Simulation summary

Calculations on substitutional P on Si sites at the (111) twin boundary of MnP-type NiSi (A = 1.14 nm² per solute) with r2SCAN meta-GGA (remark: not checked against measurements) yield a minimum segregation energy over all sites, relative to a substitutional site in bulk NiSi (negative if bound) of -0.41 eV. Calculations on an Al atom replacing Ni at the coincident-lattice interface between orthorhombic Pnma NiSi(010) and two graphene layers (most compressed Ni site substituted, 1 solute/1.13 nm², supercell of 4:21 surface cells, relative rotation 12.6°, strain in graphene 2.4% and 1%) with r2SCAN+rVV10 (remark: not checked against measurements; an idealized interface, with no sites tried inside the graphene) yield an energy change on moving the solute from a substitutional site in bulk NiSi to the segregation site of -0.73 eV.